HSEsol predicts that Sr3BPO3 in #194 has a calculated largest gap near E_F of 2.830 eV and a calculated occupied-unoccupied gap of 2.830 eV.

DFT-PBEsol gives a neutral In vacancy (site 2 of 3) in ordered In0.5Ga0.5N in #156 (supercell size: 36 atoms) an average displacement of first-nearest-neighbor atoms away from the defect site of 0.075 Å and a greatest distance moved by any host atom of 0.189 Å.

PBE+D3(BJ) gives a Ga-for-Ta substitution in WTaS2Se2 in #187 (1/4 substitution) a substitutional energy of 3.74 eV.

DFT-PBEsol predicts that TiTaAl2 in #47 has a unit cell dimension a of 2.812 Å, a lattice parameter b of 4.069 Å and a unit cell dimension c of 5.606 Å.

MACE-MPA-0 (machine-learned potential) gives K4Zn3CdO6 in P1 a bulk modulus B_0 of 58 GPa.

WC gives Hf2ZrSnO8 in #6 a calculated energy band gap of 2.51 eV.

DFT (r2SCAN) predicts that Ag2MgZn3 in Cmcm (remark: doubtful: the cell and its end members may not have kept one structure) has a mixing enthalpy with respect to P63/mmc AgZn2 and P63/mmc AgMg2 of -32.73 meV atom⁻¹.

hybrid DFT (HSE06) gives a neutral As-on-Sb antisite in InAlAsSb in R3m (28-atom cell) a calculated largest gap near E_F of 0.731 eV and a calculated occupied-unoccupied gap of 0.731 eV.

vdW-DF-cx predicts that an ultrathin sheet of ordered Hf0.4Zr0.6S2 in #12 (2-layer slab) (remark: doubtful: differences from other cells or methods may come from unequal k-meshes, smearings or other settings) has an electron effective mass of 0.50 m_e.

DFT-PBEsol gives a neutral Si-on-Zr antisite (site 1 of 2) in Zr2GeSiO8 in I-4 (24-atom cell, from the pure elements) (remark: doubtful: it includes the strain energy of another functional's geometry) an E_form of 6.48 eV.

LAK gives CoNiPd2Si8 in #47 a D(E) averaged from about 0.4 eV below to about 0.4 eV above E_F of 0.224 states/eV per atom.

PET-OMat-S (machine-learned potential) gives a neutral La vacancy in LaLuCO in #160 (28-atom simulation cell, with respect to the elemental phases) an E_form of 4.56 eV.